Al2 B6 N5 P3 [P3m1], -4.5% biaxial strain in the (0001) plane by PET-OMAD-S (machine-learned potential) -> E_strained − E_unstrained 55.76 meV/atom, mean in-plane stress σ_∥ (positive = tensile) -22.68 GPa
Mo4 Ta1 [I4/m], +1.2% biaxial strain in the (001) plane by CHGNet 0.3.0 (machine-learned potential) -> E_strained − E_unstrained 3.637 meV/atom, mean in-plane stress σ_∥ (positive = tensile) 2.648 GPa